DFT results

According to r2SCAN+rVV10//rev-vdW-DF2, Ru(CO)4 adsorbed on Al-terminated RuAl(100) precovered with 5.6 CH3 per nm² (1.07 nm² cell) (remark: the same calculation in rev-vdW-DF2 missed its lab check on clean surfaces; the layer rearranges into a higher form than its reference, and a lower one may exist) has an adsorption energy (negative if bound) of -2.13 eV.

At the r2SCAN+rVV10//rev-vdW-DF2 level, Al(CH3)3 adsorbed on Al/Ni-terminated NiAl(110) precovered with 1.2 iPr-dad per nm² (1.64 nm² cell, iPr-dad: 1,4-diisopropyl-1,4-diazabutadiene) (remark: the same calculation in rev-vdW-DF2 missed its lab check on clean surfaces) shows an adsorption energy (negative if bound) of -1.15 eV.

At the RPBE//rev-vdW-DF2 level, F(ads) on tetragonal WSi2(112) with Si termination and 12.1 O(ads) per nm² already present (slab cell with a surface area of 1.24 nm²) (remark: the same calculation in rev-vdW-DF2 missed its lab check on clean surfaces; the surface itself rearranges; the layer rearranges into a higher form than its reference, and a lower one may exist; may include a further rebuilding of the surface) shows an adsorption energy (negative if bound) of -4.99 eV and a change in adsorption energy from the clean surface (positive if weaker) of 0.27 eV.

According to r2SCAN+rVV10//rev-vdW-DF2, Si2Cl6 adsorbed on Si-terminated IrSi(011) (b < a < c) precovered with 5.1 F nm⁻² (slab cell with a surface area of 1.57 nm²) (remark: the same calculation in rev-vdW-DF2 missed its lab check on clean surfaces) has an adsorption energy (negative if bound) of -0.68 eV and a change in adsorption energy from the clean surface (positive if weaker) of -0.02 eV.

According to optB88-vdW//rev-vdW-DF2, CO2 adsorbed on Rh(211) with a precoverage of 9.4 CO nm⁻² (slab cell with a surface area of 1.07 nm²) (remark: the same calculation in rev-vdW-DF2 missed its lab check on clean surfaces) has an adsorption energy (negative if bound) of -0.23 eV.

According to rev-vdW-DF2, SiCl3F adsorbed on Co/Si-terminated CoSi2(110) (remark: this method missed its lab check) has an adsorption energy (negative if bound) of -0.40 eV and a formation energy (against HF(g), SiH4(g), HCl(g) and H2(g)) of -4.04 eV.

According to r2SCAN+rVV10, Si2H6 adsorbed at the bare (0001) face of β-Si3N4 (associative (non-dissociative) adsorption at 0.67 nm⁻²) (remark: not checked against measurements; the surface is metastable, as it has a lower form; at best metastable, as a reacted form is lower in r2SCAN+rVV10) has an adsorption energy (negative if bound) of -1.16 eV.

At the rev-vdW-DF2//r2SCAN+rVV10 level, SiH3(NMe2) adsorbed on bare tetragonal SrTiO3(001), SrO-ended (coverage 0.83 per nm², intact) (remark: not checked against measurements; the real surface's reconstruction is left out) shows an adsorption energy (negative if bound) of -1.82 eV.

At the RPBE-D3//r2SCAN+rVV10 level, Ta(NtBu)(NEt2)3 adsorbed on chlorinated monoclinic HfO2(-111), with 2.3 terminal Cl and 6.9 bridging Cl per nm² (coverage 0.57 per nm², intact) (remark: not checked against measurements) shows an adsorption energy (negative if bound) of -0.97 eV.

According to rev-vdW-DF2//r2SCAN+rVV10, MoCl5/bixbyite-In2O3(111) (clean surface) (associative (non-dissociative) adsorption at 0.56 nm⁻²) (remark: not checked against measurements; partly dissociated, with a bond stretched by over 18%; at best metastable, as a reacted form is lower in r2SCAN+rVV10; a bond of the surface opens) has an adsorption energy (negative if bound) of -2.51 eV.

According to RPBE//rev-vdW-DF2, SiCl4 adsorbed on Si-terminated NbSi2(10-12) precovered with 5.2 I per nm² (1.53 nm² cell) (remark: the same calculation in rev-vdW-DF2 missed its lab check on clean surfaces) has an adsorption energy (negative if bound) of 0.29 eV and a change in adsorption energy from the clean surface (positive if weaker) of 0.07 eV.

According to RPBE//rev-vdW-DF2, TiF4 on the Si-terminated (111) facet of TiSi2 (C54 structure) after preadsorption of 8.8 CH3 per nm² (slab cell with a surface area of 1.36 nm²) (remark: the same calculation in rev-vdW-DF2 missed its lab check on clean surfaces; the surface itself rearranges; may include a further rebuilding of the surface) has an adsorption energy (negative if bound) of 0.08 eV and a change in adsorption energy from the clean surface (positive if weaker) of -0.02 eV.

At the optB88-vdW//rev-vdW-DF2 level, HCOOH adsorbate on Ru(0001) predosed with 1.3 cod per square nanometre (1.59 nm² cell, cod: 1,5-cyclooctadiene) (remark: the same calculation in rev-vdW-DF2 missed its lab check on clean surfaces) shows an adsorption energy (negative if bound) of -0.76 eV.

At the r2SCAN+rVV10//rev-vdW-DF2 level, Mo(C6H6)(CO)3 adsorbed on Mo(110) with a precoverage of 1.7 C6H6 nm⁻² (slab cell with a surface area of 1.75 nm²) (remark: the same calculation in rev-vdW-DF2 missed its lab check on clean surfaces) shows an adsorption energy (negative if bound) of -5.97 eV.

At the rev-vdW-DF2//r2SCAN+rVV10 level, Mo(CO)6 adsorbate on 4H-SiC(0001) with a complete Si–H termination layer (associative (non-dissociative) adsorption at 1.02 nm⁻²) (remark: not checked against measurements) shows an adsorption energy (negative if bound) of -0.27 eV.

According to RPBE//rev-vdW-DF2, CpH adsorbed on Ni-terminated δ-Ni2Si(100) (axes b < a < c) precovered with 15.3 Si per nm² (slab cell with a surface area of 1.05 nm²) (remark: the same calculation in rev-vdW-DF2 missed its lab check on clean surfaces) has an adsorption energy (negative if bound) of -0.34 eV and a change in adsorption energy from the clean surface (positive if weaker) of 0.65 eV.